DFT results

| crystal | symmetry | functional | net magnetic moment [μB/atom] |
|---|---|---|---|
| lithium iron molybdenum oxide (Li2Fe2MoO5) | Cm, #8 | r2SCAN+U | 0.00 |
| cobalt iron fluoride (CoFeF6) | P4_2nm, #102 | r2SCAN+U | 0.12 |